Computed values

We ran GGA-PBE on NbZrTiN₃ [P3m1, No. 156] (remark: doubtful: it includes the strain energy of another functional's geometry) and found that its E_form is -1.66 eV/atom.

When CuSbS2 [Pnma] (+1.8% shear strain between [100] and [001]) is calculated with HSE06 hybrid DFT, the calculated energy gap is 1.49 eV. Measurements on CuSbS2 (Pnma) find an optical gap of 1.5 eV (surface oxidised to antimony oxide, optical measurements).

We ran MACE-MPA-0 (machine-learned potential) on γ-tellurium dioxide (+1.5% biaxial strain parallel to (001)) and found that its E_strained − E_unstrained is 1.128 meV atom⁻¹ and its average in-plane stress (σ_xx + σ_yy)/2 (tensile > 0) is 0.690 GPa.

We ran HSE06@PBE on W₂SSe₃ [P3m1, No. 156] and found that its calculated energy gap is 1.22 eV.